DFT results

[r²SCAN] Mg6PdZn5 [P2/m]: heat of formation = -0.2 eV/atom
[r²SCAN] Co2TbB2 [I4/mmm, #139]: heat of formation = -0.5 eV/atom
[r²SCAN+U] TlNiOs2O8 [P-3]: heat of formation = -1.1 eV/atom
[r²SCAN] NiCoSi [Pnma, #62]: heat of formation = -0.4 eV/atom
[r²SCAN] Au2Sr2Ba5 [P-3m1, #164]: heat of formation = -0.3 eV/atom
[r²SCAN] PbHgP14 [Pnma, #62]: heat of formation = -0.1 eV/atom
[r²SCAN+rVV10] HgRb2Br [Cmcm, #63]: heat of formation = -1.1 eV/atom
[r²SCAN+U+rVV10] NpCuBr6 [C2, #5]: heat of formation = -1.1 eV/atom
[r²SCAN] Ga3Ni8Mn4Ge [R-3m, #166]: heat of formation = -0.4 eV/atom
[r²SCAN] CuAuZn3 [Cmcm]: heat of formation = -0.1 eV/atom
[r²SCAN] InNiTh [P-62m, #189]: heat of formation = -0.5 eV/atom
[r²SCAN] ScZrCoRh [F-43m]: heat of formation = -0.6 eV/atom
[r²SCAN+U] CoKRb2F6 [C2/m, #12]: heat of formation = -2.8 eV/atom
[r²SCAN] Cr2ScRbO8 [P-3m1, #164]: heat of formation = -2.4 eV/atom
[r²SCAN] BiAuMg2 [P4/mmm, #123]: heat of formation = -0.3 eV/atom
[r²SCAN+rVV10] PuCs2S3 [P2_1/m, #11]: heat of formation = -1.7 eV/atom